| compound | symmetry | case | method | field gradient Vzz at In [10²¹ V/m²] | asymmetry η of the gradient at In | quadrupole coupling of ¹¹⁵In [MHz] | frequency of ¹¹⁵In's highest NQR line [MHz] |
|---|---|---|---|---|---|---|---|
| In$_{2}$Pd$_{2}$La | P2$_{1}$/m | element: In | r2SCAN | -10.23 | 0.24 | 190.9 | 31.7 |